First-principles data

Formula & Space group & System & Method & Remark & Result & experiment \\
\hline
Sc3Ni2Cu & P-3m1 & -0.8% biaxial strain in the (0001) plane & DFT (r2SCAN) & - & mean atomic volume 15.9 Å³/atom & - \\
TaMoNiAl & F-43m & - & vdW-DF-C09 & - & calculated VBM–CBM gap 0.00 eV & - \\
ordered W0.75Mo0.25O3 & I4mm & +2% (110) biaxial strain & evGW0@PBEsol & - & calculated lowest direct bandgap 1.362 eV & - \\
CrP2Se6 & R3 & +3% (0001) biaxial strain & r2SCAN+rVV10 & - & out-of-plane strain normal to (0001) -1.218 % & - \\
NiCo3B2 & Fmm2 & - & DFT (r2SCAN) & - & unit cell dimension a 4.219 Å; lattice constant b 6.969 Å; unit-cell parameter c 7.034 Å; mass density 8.257 g cm⁻³; avg. NN distance rNN 2.115 Å & - \\
monoclinic indium tantalate & - & under uniaxial strain of -2% in the [100] direction & DFT-PBEsol & - & total energy per atom referenced to zero strain 2.138 meV per atom; applied uniaxial stress (σ > 0 for tension) -2.641 GPa & - \\
CrGa12 & Im-3 & - & HSE12s & - & calculated VBM–CBM gap 0.00 eV & - \\
BaIn2O4 & P21/m & +1.6% (100) biaxial strain & DFT-PBEsol & doubtful & hole effective mass (harmonic mean over directions) 1.807 mₑ & - \\
Sc2VAsO8 & Amm2 & +0.75% biaxial strain in the (001) plane & hybrid DFT (HSE06) & - & energy at which optical absorption first reaches 10 per micrometre 5.490 eV; spectral reflectance at 589 nm 9.551 %; index of refraction n for 589 nm light 1.895; imaginary refractive index (589 nm) 0.000; index of refraction n for 193 nm light 1.979; imaginary refractive index (193 nm) 0.689 & - \\
rutile tin dioxide & P42/mnm & - & GLLB-SC & - & me* 0.25 mₑ & electron mass 0.3 m_e (density-of-states) \\
epsilon-tellurium tetraiodide & - & +2.4% (001) biaxial strain & HSE06+D3 & - & out-of-plane strain normal to (001) -1.756 % & - \\
Pt4Cu3Sn & I4/mmm & - & SG4 & - & DOS within ~0.2 eV of EF 0.342 states/eV per atom & - \\
Na2CdBr4 & Cmmm & -2.25% axial strain along [001] at fixed cross-section & DFT-PBEsol & - & me* 0.35 mₑ & - \\
NaAs3O4Br2 & Amm2 & - & hybrid DFT (HSE06) & - & calculated VBM–CBM gap 2.03 eV & - \\
Ir3NiSi2 & Fmmm & - & hybrid DFT (HSE06) & doubtful: it includes the strain energy of another functional's geometry & energy per atom referenced to the P-4m2 atomic arrangement 12.50 meV per atom & - \\
CeY3Rh4P4 & C2 & -1% biaxial strain in the (001) plane & r2SCAN+rVV10 & doubtful: the average over energy may be far from the value at the Fermi level itself, and can even change the other way & DOS within ~0.4 eV of EF 0.825 states/eV per atom & - \\
Mo4IrRhNi2 & P4/mmm & - & DFT-PBEsol & - & calculated VBM–CBM gap 0.00 eV & - \\
KRuO3 & R-3 & +4.5% biaxial strain in the (0001) plane, other dimensions held & DFT (r2SCAN) & doubtful: the average over energy may be far from the value at the Fermi level itself, and can even change the other way & DOS within ~0.2 eV of EF 0.554 states/eV per atom & - \\
Ni6BBi2 & Fm-3m & +1% axial strain along [110] at fixed cross-section & DFT (r2SCAN) & - & avg. NN distance rNN 2.147 Å; distance from boron to the closest atom in its first coordination shell 1.974 Å; maximum distance from B to its first-shell neighbors 1.977 Å & - \\
GeSi2 & Cmcm & - & RPA@r2SCAN & - & E_f 0.58 eV/atom & - \\
HfZrFe4 & P-3m1 & - & MACE-MPA-0 (machine-learned potential) & - & min. optical phonon freq. at Γ (imag. as negative) 77.46 1/cm & - \\
Ca2ZnNSb & P21/m & - & hybrid DFT (HSE06) & - & distance from antimony to the closest atom in its first coordination shell 2.574 Å; maximum distance from Sb to its first-shell neighbors 2.574 Å & - \\
Cs2FeF6 & P-3m1 & AFM, alternating (10-11) planes & DFT-PBEsol & - & mass density 4.484 g cm⁻³; avg. NN distance rNN 2.118 Å & - \\
Ti3MoAl2 & P-3m1 & under uniaxial strain of -0.75% in the [0001] direction & DFT (r2SCAN) & - & unit cell dimension a 4.485 Å; unit-cell parameter c 5.470 Å; mass density 5.115 g cm⁻³; avg. NN distance rNN 2.674 Å; distance from titanium to the closest atom in its first coordination shell 2.644 Å; maximum distance from Ti to its first-shell neighbors 3.241 Å & - \\
Eu2H3F & P-3m1 & - & hybrid DFT (HSE06) & without LO-TO splitting & highest-frequency Γ mode without LO–TO splitting 1144 1/cm & - \\
Mn2FePdNi2 & P3m1 & - & PBEsol+DMFT & - & maximum PM-phase persistent d-shell moment 3.622 Bohr magnetons; largest instantaneous d-shell magnetic moment 3.763 Bohr magnetons & - \\
bismuth(III) selenide & R-3m & - & SCAN & doubtful: the average over energy may be far from the value at the Fermi level itself, and can even change the other way & DOS within ~0.2 eV of EF 0.208 states/eV per atom & - \\
Y3Cu4Ge4 & Immm & - & DFT (r2SCAN) & - & K0 106 GPa & - \\
ZrPtSSe3 & Pm & - & HSE06+D3 & - & unit cell dimension a 6.043 Å; lattice constant b 3.687 Å; unit-cell parameter c 6.078 Å; mass density 6.809 g cm⁻³; avg. NN distance rNN 2.484 Å; β (conventional cell) 90.42 deg & - \\
SnGe4C & P3m1 & - & SCAN & - & DOS within ~0.2 eV of EF 0.144 states/eV per atom & - \\
SnC6Si & Amm2 & +1% uniaxial strain along [010] & mBEEF & doubtful: the k-mesh, or the interpolation on it, may be too coarse & spectral reflectance at 589 nm 15.91 %; index of refraction n for 589 nm light 1.458; imaginary refractive index (589 nm) 0.946 & - \\
ordered CaCuCrTe0.5S2.5 & Pm & - & DFT (r2SCAN) & - & K0 64 GPa & - \\